CuInI4 in I-4; r2SCAN+rVV10; mean net atomic charge of Cu from Bader analysis 0.39 e; mean net atomic charge of In from Bader analysis 1.12 e; mean net atomic charge of I from Bader analysis -0.38 e
TiPd4Al5 in P4/mmm; r2SCAN; mean net atomic charge of Ti from Bader analysis 0.79 e; mean net atomic charge of Pd from Bader analysis -1.84 e; mean net atomic charge of Al from Bader analysis 1.32 e